DFT results

Y4AsTe3 (Cmmm) / LDA / density of states N(E) averaged over approximately EF ± 0.2 eV 0.409 states/eV per atom
Ca2PdAuP2 (Amm2) / r2SCAN-L (remark: doubtful) / density of states N(E) averaged over approximately EF ± 0.4 eV 0.292 states/eV per atom
Rh2In3 (P-3m1) / SCAN+rVV10 / E_form -0.4 eV atom⁻¹
BiIn3Se6 (Pm) / HSE06+D3(BJ) / average volume per atom 25 A^3/atom
HfSi5Mo2Ru4 (I4/mmm) / r2SCAN+SOC / density of states N(E) averaged over approximately EF ± 0.4 eV 0.478 states/eV per atom
Mo8Pd (I4/mmm), keeping the Nb8Pd lattice / PBEsol (remark: without LO-TO splitting) / top zone-centre optical mode 232 1/cm
SrPdF6 (Fm-3m) / LDA / average volume per atom 19 A^3/atom
Ga4PAsSb2 (Pmm2) / HSE06 / calculated bandgap 0.7 eV